Compound & Space group & System & Method & Remark & Theoretical band gap [eV] \\
\hline
MnBaO3 & #164 & - & GGA-PBEsol & not the ground state & 0.00 \\
alpha-UH2O4 & - & biaxially strained by +3% in the (100) plane & DSH & - & 6.22 \\
LiKSe & #129 & - & CAM-B3LYP & - & 6.32 \\
Cu8CaBaP4 & #12 & - & r2SCAN-L & - & 0.00 \\
MgAl2Te4 & Ama2 & - & r²SCAN & - & 1.41 \\
Ir4LaCaAs4 & #123 & biaxially strained by +1.5% in the (001) plane & HSE & - & 0.00 \\
Mo2Ag2NiAl3 & P4mm & - & PBEsol+SOC & - & 0.00 \\
CrLiSe2 & #166 & - & DFT-LDA & - & 0.59 \\